With transition-state theory on rev-vdW-DF2//r2SCAN+rVV10, we obtain for (ethylcyclopentadienyl)(pyrrolyl)ruthenium adsorbed on a full inhibitor layer of acetic acid (bound by AcOH + OH* → C2H3O2* + H2O; 3.4 per nm²), less one molecule per cell, on amorphous SiO2 surface with an OH density of 4.1 nm⁻² (surface cell area 1.45 nm²) (remark: not checked against measurements; one patch of a glass that a learned potential made; the slab has a lower form; with estimated vibrations) an Ea(molecular desorption, 250 °C) in the Arrhenius rate law of 0.91 eV, a log10 of the rate coefficient for molecular desorption in s⁻¹ at 150 °C of 7.1, a log10 of the rate coefficient for molecular desorption in s⁻¹ at 250 °C of 9.2 and a log10 of the rate coefficient for molecular desorption in s⁻¹ at 350 °C of 10.6.